Simulation summary

rev-vdW-DF2 run on SiClOCH(CH2N(CH3)2)(CH3) adsorbed on Ni/Si-terminated NiSi(111) finished: Si-Cl bond length within the adsorbate = 2.12 Å
rev-vdW-DF2 run on SiClOC(CH3)(CHC(CH3)(O)) adsorbed on Si-terminated MnP-type RhSi(011) (axes b < a < c) finished: Si-Cl bond length within the adsorbate = 2.10 Å
rev-vdW-DF2 run on adsorbed SiClN(C(CH3)(NCH3))(CH3) on δ-Ni2Si(100) (Ni termination, lattice parameters b < a < c) finished: Si-Cl bond length within the adsorbate = 2.13 Å